DFT results

bixbyite In2O3 (No. 206), interstitial F atom, Δμi = 0 for all elements, relative to the elemental phases | HSE06 hybrid DFT (remark: a lower state may be missing; not checked against measurements) | formation energy (EF = Eg/2) -0.36 eV | defect charge state q (EF at midgap) -1 e | E_f(q = +1, EF = E_VBM) -0.23 eV | E_f(q = 0, EF = E_VBM) 0.09 eV | E_f(q = -1, EF = E_VBM) 0.94 eV
1T-HfS2 (P-3m1), interstitial Mg, with the pure elements as reservoirs | r²SCAN+rVV10 with HSE06 band edges (remark: a lower state may be missing; not checked against measurements) | formation energy (EF = Eg/2) -2.73 eV | defect charge state q (EF at midgap) 2 e
sinoite (Si2ON2), Sb at the Si position, Δμi = 0 for all elements, relative to the elemental phases | r²SCAN with HSE06 band edges + a polaron self-interaction correction (remark: not converged with the cell's size; not checked against measurements) | formation energy (EF = Eg/2) 6.66 eV | defect charge state q (EF at midgap) 0.00 e
C-type Sc2O3, Cr at the Sc position, at the 8a Wyckoff position, CN = 6 (O), d_avg = 2.12 Å, Δμi = 0 for all exchanged species, referenced to the pure elements | rev-vdW-DF2 with HSE06 band edges (remark: not checked against measurements) | formation energy (EF = Eg/2) 4.27 eV | defect charge state q (EF at midgap) 0.00 e
zinc-blende GeSi (F-43m), As on Ge's site, with the pure elements as reservoirs | r²SCAN with HSE06 band edges (remark: not checked against measurements) | formation energy (EF = Eg/2) 0.33 eV | defect charge state q (EF at midgap) 1 e
3C-SiC (No. 216), K at the Si position, Δμi = 0 for all elements, relative to the elemental phases | HSE06 hybrid DFT (remark: not checked against measurements) | formation energy (EF = Eg/2) 10.08 eV | defect charge state q (EF at midgap) 1 e | E_f(q = +1, EF = E_VBM) 8.97 eV | E_f(q = 0, EF = E_VBM) 10.35 eV | E_f(q = -1, EF = E_VBM) 12.17 eV
C (No. 227), substitutional B, Δμi = 0 for all elements, relative to the elemental phases | HSE06 hybrid DFT (remark: not checked against measurements) | formation energy (EF = Eg/2) -0.64 eV | defect charge state q (EF at midgap) -1 e | E_f(q = 0, EF = E_VBM) 1.60 eV | E_f(q = -1, EF = E_VBM) 2.01 eV
cubic TiSrO3 (No. 221), Sn at the Sr position, Δμi = 0 for all elements, relative to the elemental phases | r²SCAN with HSE06 band edges (remark: not checked against measurements) | formation energy (EF = Eg/2) 4.38 eV | defect charge state q (EF at midgap) 2 e